DFT results

* otherwise bare GaAs(110), reaction H2(g) + CH3* → H* + CH4(g) (exchange with a surface group; the molecule's H atom bonds to the surface group's C atom, and the rest of the molecule stays on the surface) at a surface Ga atom, a neighbouring As bears H, 1.35 nm² cell: r2SCAN+rVV10 transition-state interatomic distance of the H–C bond made in the reaction 1.46 Å, TS bond length of the H–H bond that is cleaved 1.00 Å, d(Ga–C) at the TS (bond cleaved) 2.17 Å, lower-bound estimate of the transition structure's imaginary frequency 1121 cm⁻¹
* methyl-functionalized amorphous SiO₂ (model of SiOCH) with 2.8 Si-CH₃/nm² and 1.4 OH/nm², reaction O-H* + Ru(PhEt)(Et-chd) → O-Ru(PhEt)(Et-chd·H)* (Ru(PhEt)(Et-chd) = (1-ethyl-1,4-cyclohexadiene)(ethylbenzene)ruthenium), 1.45 nm² cell: r2SCAN+rVV10 (remark: one patch of a glass that a learned potential made; the slab may have a lower form) d_TS(H–C) of the bond formed in the reaction 1.14 Å, d_TS(Ru–O) of the bond formed in the reaction 2.80 Å, d_TS(O–H) of the bond cleaved in the reaction 2.00 Å, lower bound on the imaginary frequency along the reaction coordinate at the transition state 134 cm⁻¹
* bare (0001) face of ruthenium, reaction C4H7O* + H2O → butanal + OH* at a full inhibitor layer of butanal (bound by butanal → C4H7O* + ½ H2; 3.8 per nm²), 1.57 nm² cell: r2SCAN+rVV10 d_TS(H–C) of the bond formed in the reaction 1.35 Å, d_TS(O–H) of the bond cleaved in the reaction 1.37 Å, C-Ru interatomic distance at the TS geometry (min. of 3 bonds broken in the reaction) 2.16 Å, longest carbon–ruthenium distance in the transition state among the 3 such bonds broken in the reaction 3.69 Å, shorter of the two scissile oxygen–ruthenium bond distances at the transition state 2.03 Å, longer of the two scissile O–Ru bond lengths in the TS geometry 3.32 Å
* bare (110) face of molybdenum, reaction C6H17N2Si* + H2O → SiMe2(NMe2)2 + OH* at a full inhibitor layer of bis(dimethylamino)dimethylsilane (bound by SiMe2(NMe2)2 → SiC6H17N2* + ½ H2; 2.0 per nm²), 1.54 nm² cell: r2SCAN+rVV10 d_TS(H–C) of the bond formed in the reaction 1.45 Å, d_TS(O–H) of the bond cleaved in the reaction 1.19 Å, shorter of the two scissile carbon–molybdenum bond distances at the transition state 2.55 Å, longer of the two scissile C–Mo bond lengths in the TS geometry 2.82 Å, shorter of the two scissile nitrogen–molybdenum bond distances at the transition state 2.38 Å, longer of the two scissile N–Mo bond lengths in the TS geometry 2.51 Å
* TiN(111), with a full layer of O in the places of the next N, and H on one O in three, reaction O-H* + HfCpCl3 → O-HfCl3* + CpH (HfCpCl3 = trichloro(cyclopentadienyl)hafnium), 0.93 nm² cell: r2SCAN+rVV10 d_TS(H–C) of the bond formed in the reaction 1.47 Å, d_TS(Hf–O) of the bond formed in the reaction 3.69 Å, d_TS(O–H) of the bond cleaved in the reaction 1.19 Å, lower bound on the imaginary frequency along the reaction coordinate at the transition state 1027 cm⁻¹
* otherwise H-covered GaN(0001), reaction NH3(g) + CH3* → NH2* + CH4(g) (exchange with a surface group; the molecule's H atom bonds to the surface group's C atom, and the rest of the molecule stays on the surface) at a surface Sc atom next to Ga, H on three top atoms in four, a neighbouring Ga bears H, 1.05 nm² cell: r2SCAN+rVV10 transition-state interatomic distance of the H–C bond made in the reaction 1.45 Å, d(N–H) at the TS (bond cleaved) 1.31 Å, d(Sc–C) at the TS (bond cleaved) 2.28 Å, lower-bound estimate of the transition structure's imaginary frequency 1201 cm⁻¹
* non-crystalline HfO₂ with 6.7 surface OH groups per square nanometer, reaction C4H10O3P* + H* → C4H10 + HO3P* at a full inhibitor layer of butylphosphonic acid (bound by BuPO3H2 + OH* → PC4H10O3* + H2O; 3.3 per nm²), 1.19 nm² cell: r2SCAN+rVV10 (remark: one patch of a glass that a learned potential made; other bonds change too) d_TS(H–C) of the bond formed in the reaction 1.26 Å, d_TS(P–C) of the bond cleaved in the reaction 2.10 Å, d_TS(O–H) of the bond cleaved in the reaction 1.47 Å, lower bound on the imaginary frequency along the reaction coordinate at the transition state 581 cm⁻¹
* AlN(101̄0) with NH₂ on every surface Al and H on every surface N, one per atom, reaction N-H* + N-AlEt2* → (N)2AlEt* + C2H6 (later ligand exchange; following N-H* + AlEt3 → N-AlEt2* + C2H6; the grafted Al is bonded to one N and one NH2 of the surface), 0.93 nm² cell: r2SCAN+rVV10 transition-state interatomic distance of the H–C bond made in the reaction 1.39 Å, d(N–H) at the TS (bond cleaved) 1.38 Å, d(Al–C) at the TS (bond cleaved) 2.23 Å, lower-bound estimate of the transition structure's imaginary frequency 1247 cm⁻¹
* Cu2O(100) with 5.6 bridging OH per nm² (a model of copper's native oxide), reaction O-H* + RuCpEt(CO)2 → O-Ru(C5H5)(CO)2* + C2H6 (RuCpEt(CO)2 = dicarbonyl(cyclopentadienyl)(ethyl)ruthenium), 1.43 nm² cell: r2SCAN+rVV10 d_TS(H–C) of the bond formed in the reaction 1.17 Å, d_TS(Ru–O) of the bond formed in the reaction 3.14 Å, d_TS(O–H) of the bond cleaved in the reaction 1.79 Å, d_TS(Ru–C) of the bond cleaved in the reaction 2.58 Å, lower bound on the imaginary frequency along the reaction coordinate at the transition state 48 cm⁻¹
* bare (110) face of tungsten, reaction C5H14NSi* + H2O → SiMe3(NMe2) + OH* at a full inhibitor layer of (dimethylamino)trimethylsilane (bound by SiMe3(NMe2) → SiC5H14N* + ½ H2; 2.0 per nm²), 1.48 nm² cell: r2SCAN+rVV10 d_TS(H–C) of the bond formed in the reaction 1.42 Å, d_TS(O–H) of the bond cleaved in the reaction 1.21 Å, shorter of the two scissile carbon–tungsten bond distances at the transition state 2.40 Å, longer of the two scissile C–W bond lengths in the TS geometry 3.69 Å, d_TS(N–W) of the bond cleaved in the reaction 2.46 Å, lower bound on the imaginary frequency along the reaction coordinate at the transition state 1168 cm⁻¹
* β-Si3N4(0001) with 6.0 NH2 and 6.0 NH per nm², reaction N-H* + InMe3 → N-InMe2* + CH4 (first ligand exchange), 1.50 nm² cell: r2SCAN+rVV10 transition-state interatomic distance of the H–C bond made in the reaction 1.44 Å, transition-state interatomic distance of the In–N bond made in the reaction 2.21 Å, d(N–H) at the TS (bond cleaved) 1.32 Å, d(In–C) at the TS (bond cleaved) 2.48 Å, lower-bound estimate of the transition structure's imaginary frequency 1453 cm⁻¹
* Rh(111) surface, no adsorbates or surface termination groups, reaction Me* + H* → CH4 (ligand's removal by adsorbed hydrogen; following CH4 → Me* + H*), 0.99 nm² cell: r2SCAN+rVV10 (remark: r2SCAN+rVV10's magnetism here may be an artefact; the reference surface isn't in its lowest form) transition-state interatomic distance of the H–C bond made in the reaction 1.56 Å, length of the shortest of 3 scissile H–Rh bonds in the TS geometry 1.63 Å, TS bond length r(H–Rh), longest of 3 bonds broken in the reaction 2.24 Å, length of the shortest of 3 scissile C–Rh bonds in the TS geometry 2.18 Å, TS bond length r(C–Rh), longest of 3 bonds broken in the reaction 3.58 Å, lower-bound estimate of the transition structure's imaginary frequency 954 cm⁻¹
* non-crystalline Ta₂O₅ with 4.7 surface OH groups per square nanometer, reaction O-H* + Hf(MeCp)2Me(OMe) → O-Hf(MeCp)2(OMe)* + CH4 (Hf(MeCp)2Me(OMe) = methoxo(methyl)bis(methylcyclopentadienyl)hafnium), 1.27 nm² cell: r2SCAN+rVV10 (remark: one patch of a glass that a learned potential made; the slab has a lower form) d_TS(H–C) of the bond formed in the reaction 1.49 Å, d_TS(Hf–O) of the bond formed in the reaction 2.17 Å, d_TS(O–H) of the bond cleaved in the reaction 1.11 Å, d_TS(Hf–C) of the bond cleaved in the reaction 2.52 Å, lower bound on the imaginary frequency along the reaction coordinate at the transition state 785 cm⁻¹, ZPE(TS) − ZPE(separated reactants) 0.05 eV
* hydroxylated α-Al₂O₃(0001) surface (15.3 bridging OH nm⁻²), reaction O-H* + GaMe3 → O-GaMe2* + CH4 (first ligand exchange), 1.37 nm² cell: r2SCAN+rVV10 transition-state interatomic distance of the H–C bond made in the reaction 1.41 Å, transition-state interatomic distance of the Ga–O bond made in the reaction 1.87 Å, d(O–H) at the TS (bond cleaved) 1.20 Å, d(Ga–C) at the TS (bond cleaved) 2.23 Å, lower-bound estimate of the transition structure's imaginary frequency 882 cm⁻¹
* hydroxylated rutile SnO2(110), with 4.7 terminal OH and 4.7 bridging OH per nm², reaction O-H* + O-InMe2* → (O)2InMe* + CH4 (later ligand exchange; following O-H* + InMe3 → O-InMe2* + CH4; the grafted In is bonded to one O and one OH of the surface), 1.29 nm² cell: r2SCAN+rVV10 (remark: sensitive to the slab's thickness) transition-state interatomic distance of the H–C bond made in the reaction 1.43 Å, transition-state interatomic distance of the In–O bond made in the reaction 3.06 Å, d(O–H) at the TS (bond cleaved) 1.19 Å, d(In–C) at the TS (bond cleaved) 2.39 Å, lower-bound estimate of the transition structure's imaginary frequency 957 cm⁻¹
* 4H-SiC(0001̄), otherwise H-terminated, reaction PH2* → PH* + H* (decomposition of an adsorbed fragment; the group's H moves to a surface C atom that is two bonds from its site) at two neighbouring top atoms (C-PH2 and bare C), 0.98 nm² cell: r2SCAN+rVV10 transition-state interatomic distance of the H–C bond made in the reaction 1.61 Å, d(P–H) at the TS (bond cleaved) 1.65 Å, lower-bound estimate of the transition structure's imaginary frequency 1402 cm⁻¹
* otherwise bare AlAs(110), reaction PH3(g) + CH3* → PH2* + CH4(g) (exchange with a surface group; the molecule's H atom bonds to the surface group's C atom, and the rest of the molecule stays on the surface) at a surface Al atom, a neighbouring As bears H, 1.36 nm² cell: r2SCAN+rVV10 transition-state interatomic distance of the H–C bond made in the reaction 1.40 Å, d(P–H) at the TS (bond cleaved) 1.79 Å, d(Al–C) at the TS (bond cleaved) 2.11 Å, lower-bound estimate of the transition structure's imaginary frequency 1144 cm⁻¹
* Si₀.₅Ge₀.₅(100)(2×1)-H with all dimer atoms singly H-terminated, reaction Si-H* + GaMe3 → Si-GaMe2* + CH4 (ligand exchange on a hydrogen-ended surface), 1.22 nm² cell: r2SCAN+rVV10 (remark: one random arrangement of the alloy) transition-state interatomic distance of the H–C bond made in the reaction 1.57 Å, transition-state interatomic distance of the Ga–Si bond made in the reaction 2.69 Å, d(Si–H) at the TS (bond cleaved) 1.85 Å, d(Ga–C) at the TS (bond cleaved) 2.17 Å, lower-bound estimate of the transition structure's imaginary frequency 1114 cm⁻¹
* hydroxylated monoclinic ZrO2(-111), with 2.3 terminal OH, 2.3 bridging OH and 2.3 H2O per nm², reaction O-H* + GaMe3 → O-GaMe2* + CH4 (first ligand exchange), 1.33 nm² cell: r2SCAN+rVV10 transition-state interatomic distance of the H–C bond made in the reaction 1.36 Å, transition-state interatomic distance of the Ga–O bond made in the reaction 3.05 Å, d(O–H) at the TS (bond cleaved) 1.29 Å, d(Ga–C) at the TS (bond cleaved) 2.17 Å, lower-bound estimate of the transition structure's imaginary frequency 1031 cm⁻¹
* non-crystalline TiO₂ with 4.1 surface OH groups per square nanometer, reaction O-H* + HfCp(OMe)3 → O-Hf(OMe)3* + CpH (HfCp(OMe)3 = (cyclopentadienyl)trimethoxohafnium), 1.46 nm² cell: r2SCAN+rVV10 (remark: one patch of a glass that a learned potential made) d_TS(H–C) of the bond formed in the reaction 1.32 Å, d_TS(Hf–O) of the bond formed in the reaction 2.13 Å, d_TS(O–H) of the bond cleaved in the reaction 1.32 Å, lower bound on the imaginary frequency along the reaction coordinate at the transition state 936 cm⁻¹
* otherwise hydrogen-covered GaN(0001) surface, reaction NH3(g) + CH3* → NH2* + CH4(g) (exchange with a surface group; the molecule's H atom bonds to the surface group's C atom, and the rest of the molecule stays on the surface) at a surface Ga atom, H on three top atoms in four, a neighbouring Ga bears H, 1.05 nm² cell: r2SCAN+rVV10 transition-state interatomic distance of the H–C bond made in the reaction 1.26 Å, d(N–H) at the TS (bond cleaved) 1.55 Å, d(Ga–C) at the TS (bond cleaved) 2.24 Å, lower-bound estimate of the transition structure's imaginary frequency 819 cm⁻¹
* (OH + H)/Si(100)-(2×1) at one pair per dimer with all OH along the same edge of the row, reaction O-H* + AlMe3 → O-AlMe2* + CH4 (first ligand exchange), 1.18 nm² cell: r2SCAN+rVV10 TS bond length of the new H-C bond 1.53 Å, TS bond length of the new Al-O bond 1.87 Å, TS bond length of the scissile O-H bond 1.15 Å, TS bond length of the scissile Al-C bond 2.10 Å, lower bound on the imaginary barrier frequency ω‡ 1056 cm⁻¹
* otherwise H-terminated GaN(0001) with one Si atom substituted at the nearest equivalent top-layer site not bonded to the reaction site, reaction NH3(g) + CH3* → NH2* + CH4(g) (exchange with a surface group; the molecule's H atom bonds to the surface group's C atom, and the rest of the molecule stays on the surface) at a surface Ga atom, H on three top atoms in four, a neighbouring Ga bears H, 1.05 nm² cell: r2SCAN+rVV10 transition-state interatomic distance of the H–C bond made in the reaction 1.26 Å, d(N–H) at the TS (bond cleaved) 1.56 Å, d(Ga–C) at the TS (bond cleaved) 2.22 Å, lower-bound estimate of the transition structure's imaginary frequency 805 cm⁻¹